First-principles data

Compound	Space group	Case	Theory	Remark	Formation energy from the elements [eV/atom]	experiment
rutile VO2	P4_2/mnm	-	PBEsol	-	-2.5	formation enthalpy -713 kJ/mol (tetragonal)
ordered Hg0.5Zn0.5Se0.25S0.25Te0.5	P3m1	superlattice with a 1 + 1 repeat	PBEsol	-	-0.3	-
Cu3Pt2Ir	P3m1	-	r²SCAN	doubtful: it includes the strain energy of another functional's geometry	0.0	-
PtPdSiGe	Pmc21	1 + 1 superlattice	PBE	-	-0.5	-
ScLiSeS	P3m1	superlattice with a 4 + 4 repeat	PET-MAD-S 1.6 (machine-learned potential)	-	-1.7	-
AuCu2Ag	P3m1	-	PBEsol	-	0.1	-
Ag2AlInTe4	P2221	2 + 2 superlattice	LDA	-	-0.2	-
Sn2Ni3Sb2	Cm	-	LDA	doubtful: it includes the strain energy of another functional's geometry	-0.3	-
NiLaC2	Amm2	-	r2SCAN+rVV10	-	-0.4	-
SnCdNP	P3m1	-	PBEsol	-	0.3	-
Al2AsPS4Se4	P2	1 + 1 superlattice	LDA	doubtful: it includes the strain energy of another functional's geometry	-0.4	-
SnFe3Mn3Ge	P-6m2	superlattice with a 1 + 1 repeat	MACE-MPA-0 (machine-learned potential)	-	0.0	-
HfTaCN	R3m	-	r²SCAN	doubtful: it includes the strain energy of another functional's geometry	-1.3	-
Ni2YLaC4	Pmm2	superlattice with a 1 + 1 repeat	r2SCAN+rVV10	-	-0.4	-
CrPI	-	sheet	rSCAN	doubtful: it includes the strain energy of another functional's geometry	0.0	-
Pt4S3Se4Te	P3m1	-	r²SCAN	doubtful: it includes the strain energy of another functional's geometry	0.1	-
Pd2GeSi	Pmc21	-	LDA	doubtful: it includes the strain energy of another functional's geometry	-0.5	-
ordered CoNiSi0.5Ge1.5	P1	superlattice with a 2 + 2 repeat	PBE	-	-0.3	-
Al2Fe4WV	P4/mmm	superlattice with a 1 + 1 repeat	r²SCAN	doubtful: it includes the strain energy of another functional's geometry	-0.1	-
Al3Li	I4/mmm	-	r²SCAN	-	-0.1	-
ScNbO4	Cmmm	-	r²SCAN	-	-3.3	-
ordered LaTeBr0.5Cl0.5	Pmc2_1	superlattice with a 1 + 1 repeat	MACE-MPA-0 (machine-learned potential)	-	-2.0	-
Pt3Co3MoFe	P-4m2	superlattice with a 1 + 1 repeat	PBE	-	-0.1	-
Al2ZnNa6	C2/m	-	SevenNet-l3i5 (machine-learned potential)	-	0.1	-
Ga3P2As	Cm	-	PBEsol	-	-0.4	-
OsAsP	P2/m	superlattice with a 1 + 1 repeat	PBEsol	-	-0.4	-
Bi2Te3	-	freestanding sheet	MACE-MPA-0+D3(BJ) (machine-learned potential)	-	-0.2	-
ordered Sn0.25Si0.375Ge0.375	P2_1	superlattice with a 2 + 2 repeat	SevenNet-l3i5 (machine-learned potential)	-	0.1	-
NiPdSTe	P3m1	-	PBEsol	-	-0.2	-
SnTiHf2C2O2	Pm	superlattice with a 2 + 2 repeat	LAK	doubtful: it includes the strain energy of another functional's geometry	-1.4	-
Cu2NiCoTi4	P4mm	superlattice with a 1 + 1 repeat	PBEsol	doubtful: it includes the strain energy of another functional's geometry	-0.2	-
RuZrPbSnO6	R3m	superlattice with a 1 + 1 repeat	LDA	doubtful: it includes the strain energy of another functional's geometry	-2.1	-